Q: What does r²SCAN+rVV10 give for the band of the antisymmetric deformation of CH3 bonded to N (8 modes per cell) at the reacting site after the step O-SiMe3* + SiH(NMe2)3 → O-SiH(NMe2)2* + SiMe3(NMe2) (earlier: SiMe3(NMe2) binds at O-H and loses NMe2 as HNMe2) on α-cristobalite SiO$_{2}$(101) surface with 4.9 single silanol groups per nm² (1.6 nm² cell) (remark: such values missed their lab check in r2SCAN+rVV10; the product may have lower forms)?
A: The minimum harmonic wavenumber among the band's modes is 1462 1/cm and the highest harmonic frequency in the band is 1522 1/cm.

Task: estimate the r²SCAN+rVV10 result for the band of the Si-N stretch of NH2 bonded to Si (3 modes per cell) at the reacting site before the step N-H* + SiMe3(NMe2) → N-SiMe3* + HNMe2 on fully passivated Si(100)-2×1 with one NH$_{2}$ on each dimer atom along one side of the row and one H on each along the other (1.2 nm² cell).
Answer: minimum harmonic wavenumber among the band's modes 796 1/cm and highest harmonic frequency in the band 810 1/cm

Task: estimate the r²SCAN+rVV10 result for the band of the rock of NH2 bonded to Si (3 modes per cell) at the reacting site before the step N-H* + Si(nPr)(OMe)3 → N-Si(nPr)(OMe)2* + MeOH on β-Si3N4(0001) with 6.0 NH2 and 6.0 NH per nm² (1.5 nm² cell) (remark: such values missed their lab check in r2SCAN+rVV10).
Answer: minimum harmonic wavenumber among the band's modes 874 1/cm and highest harmonic frequency in the band 909 1/cm